Calculated properties

Task: estimate the MACE-MPA-0 (machine-learned potential) result for the (001) surface plane of SnO2 [Pnma, orthorhombic] (5.6 Å thick).
Answer: surface energy 0.69 J/m2

Task: estimate the DFT-LDA result for GaAgMgCa [F-43m, cubic].
Answer: density of states within about 0.2 eV of the Fermi level 0.487 states/eV per atom and mean Fermi velocity 7.373 10⁵ m/s

Task: estimate the DFT (PBEsol) result for Ni-site Li in gamma′-AlNi3 [Pm-3m, cubic] (site fraction 1/24).
Answer: density of states within about 0.4 eV of the Fermi level 0.980 states/eV per atom, spin polarisation near the Fermi level -17.16 %, net spin moment of the cell 3.733 μB and largest spin moment on one atom 0.207 μB

Task: estimate the rVV10 result for a neutral Ta monovacancy (site 1 of 2) in TaTe3 [P21/m, monoclinic] (32-atom simulation cell, Ta-rich chemical potentials).
Answer: defect formation energy 1.92 eV

Q: What does DFT (PBEsol) give for the (100) surface of Ir2CuO6 [P42/mnm] (4.5 Å film)?
A: The density of states within about 0.2 eV of the Fermi level is 0.773 states/eV per atom.

Q: What does HSEsol give for the (010) surface plane of Ge2Bi2Se5 [Cm, monoclinic] (8.6 Å thick)?
A: The calculated band gap is 0.74 eV.

Q: What does PBEsol+DMFT give for Ni2MnSc3 [P4/mmm, tetragonal]?
A: The calculated band gap is 0.00 eV.

Task: estimate the DFT (r2SCAN) result for Zn13Al2Cd9O24 [P3, trigonal] (long dopant–dopant distance).
Answer: shortest distance between the two Al atoms 6.003 Å